At the HSE06 level, Zr_{Y} in scheelite-type yttrium tantalate shows a (+1/0) defect level above the top of the valence band of 5.21 eV and a (+1/0) defect level below the bottom of the conduction band of 0.85 eV.
According to r2SCAN with HSE06 band edges, V_{Sc} in Cu2ScInO4 (space group P-3m1) (remark: further charges may be stable) has a (-2/-3) defect level above the top of the valence band of 1.20 eV and a (-2/-3) defect level below the bottom of the conduction band of 0.91 eV.